Simulation summary

Q: What does the study of doping limits (r²SCAN, against HSE06's band edges) give for antifluorite diberyllium carbide?
A: The p-type doping limit above the VBM is -0.74 eV, the CBM energy minus n-type Fermi-level pinning energy is 0.36 eV and the larger of the n-type and p-type doping limits is 0.36 eV.

Task: estimate the the study of doping limits (r²SCAN, against HSE06's band edges) result for NaGe2N3 (Cmc21).
Answer: p-type doping limit above the VBM 0.92 eV, CBM energy minus n-type Fermi-level pinning energy -0.29 eV and larger of the n-type and p-type doping limits 0.92 eV

Task: estimate the the study of doping limits (r²SCAN+rVV10, against HSE06's band edges) result for ThOTe (P4/nmm).
Answer: p-type doping limit above the VBM -0.82 eV and CBM energy minus n-type Fermi-level pinning energy -1.16 eV

Task: estimate the the study of doping limits (r²SCAN+rVV10, against HSE06's band edges) result for ordered K0.5Na0.5ZnP (P-3m1).
Answer: p-type doping limit above the VBM -0.77 eV and CBM energy minus n-type Fermi-level pinning energy -0.13 eV

Task: estimate the the study of doping limits (r²SCAN, against HSE06's band edges) result for ordered Cs0.5Rb0.5SnP (P3m1).
Answer: p-type doping limit above the VBM -0.85 eV and CBM energy minus n-type Fermi-level pinning energy 0.37 eV

Task: estimate the the study of doping limits (r²SCAN, against HSE06's band edges) result for SrPdO3 (Cmcm).
Answer: p-type doping limit above the VBM -0.41 eV and CBM energy minus n-type Fermi-level pinning energy 0.01 eV

Q: What does the study of doping limits (r²SCAN+rVV10, against HSE06's band edges) give for Al3SbTe3 (Cm)?
A: The p-type doping limit above the VBM is 0.66 eV, the CBM energy minus n-type Fermi-level pinning energy is 0.18 eV and the doping limit (lesser of n-type and p-type) is 0.18 eV.

Q: What does the study of doping limits (r²SCAN, against HSE06's band edges) give for LiCdInI4 (Pnma)?
A: The p-type doping limit above the VBM is 1.01 eV, the CBM energy minus n-type Fermi-level pinning energy is 1.07 eV and the doping limit (lesser of n-type and p-type) is 1.01 eV.

Task: estimate the the study of doping limits (r²SCAN, against HSE06's band edges) result for Zn4PS2I (I-4).
Answer: p-type doping limit above the VBM 0.98 eV, CBM energy minus n-type Fermi-level pinning energy 1.17 eV and doping limit (lesser of n-type and p-type) 0.98 eV

Q: What does the study of doping limits (r²SCAN+rVV10, against HSE06's band edges) give for ordered Sr0.5Ca0.5Te0.5Se0.5 (P63mc)?
A: The p-type doping limit above the VBM is -0.61 eV, the CBM energy minus n-type Fermi-level pinning energy is -1.05 eV and the larger of the n-type and p-type doping limits is -0.61 eV.

Task: estimate the the study of doping limits (r²SCAN+rVV10, against HSE06's band edges) result for KTaW5S12 (Pm).
Answer: p-type doping limit above the VBM 0.87 eV, CBM energy minus n-type Fermi-level pinning energy 0.94 eV and doping limit (lesser of n-type and p-type) 0.87 eV

Q: What does the study of doping limits (r²SCAN, against HSE06's band edges) give for Mg7Cd5O12 (P-3m1)?
A: The p-type doping limit above the VBM is 0.01 eV and the CBM energy minus n-type Fermi-level pinning energy is -1.42 eV.

Task: estimate the the study of doping limits (r²SCAN+rVV10, against HSE06's band edges) result for Ca5In2Sb6 (Pbam).
Answer: p-type doping limit above the VBM -0.57 eV and CBM energy minus n-type Fermi-level pinning energy -0.32 eV

Task: estimate the the study of doping limits (r²SCAN+rVV10, against HSE06's band edges) result for MgSnP2 (P-4m2).
Answer: p-type doping limit above the VBM 0.70 eV and CBM energy minus n-type Fermi-level pinning energy -0.31 eV

Q: What does the study of doping limits (r²SCAN+rVV10, against HSE06's band edges) give for LiMgAl2SbTe3 (Cm)?
A: The p-type doping limit above the VBM is 0.87 eV, the CBM energy minus n-type Fermi-level pinning energy is 0.46 eV and the doping limit (lesser of n-type and p-type) is 0.46 eV.

Q: What does the study of doping limits (r²SCAN, against HSE06's band edges) give for Ti2GeO6 (P42/mnm)?
A: The p-type doping limit above the VBM is 1.15 eV and the CBM energy minus n-type Fermi-level pinning energy is -0.26 eV.

Task: estimate the the study of doping limits (r²SCAN+rVV10, against HSE06's band edges) result for Ca3Sb2Br6 (R-3m).
Answer: p-type doping limit above the VBM -0.76 eV and CBM energy minus n-type Fermi-level pinning energy 0.19 eV

Q: What does the study of doping limits (r²SCAN, against HSE06's band edges) give for Tb3BiO6 (Ia-3)?
A: The p-type doping limit above the VBM is 0.26 eV and the CBM energy minus n-type Fermi-level pinning energy is 1.73 eV.

Task: estimate the the study of doping limits (r²SCAN, against HSE06's band edges) result for NaBiO3 (sodium metabismuthate) (R-3c).
Answer: p-type doping limit above the VBM 1.80 eV and CBM energy minus n-type Fermi-level pinning energy -1.32 eV

Q: What does the study of doping limits (r²SCAN, against HSE06's band edges) give for chalcopyrite zinc tin nitride (I-42d)?
A: The p-type doping limit above the VBM is 0.86 eV and the CBM energy minus n-type Fermi-level pinning energy is -1.14 eV.

Q: What does the study of doping limits (r²SCAN+rVV10, against HSE06's band edges) give for SrGaPO (R3m)?
A: The p-type doping limit above the VBM is 0.13 eV, the CBM energy minus n-type Fermi-level pinning energy is -0.02 eV and the doping limit (lesser of n-type and p-type) is -0.02 eV.

Task: estimate the the study of doping limits (r²SCAN+rVV10, against HSE06's band edges) result for Re2Se3S (P-1).
Answer: p-type doping limit above the VBM -1.10 eV and CBM energy minus n-type Fermi-level pinning energy -0.14 eV

Q: What does the study of doping limits (r²SCAN, against HSE06's band edges) give for CsGaS2-mC64 (C2/c)?
A: The p-type doping limit above the VBM is 0.10 eV and the CBM energy minus n-type Fermi-level pinning energy is 0.34 eV.

Q: What does the study of doping limits (r²SCAN+rVV10, against HSE06's band edges) give for chalcopyrite zinc tin diarsenide (I-42d)?
A: The p-type doping limit above the VBM is -0.28 eV and the CBM energy minus n-type Fermi-level pinning energy is -0.28 eV.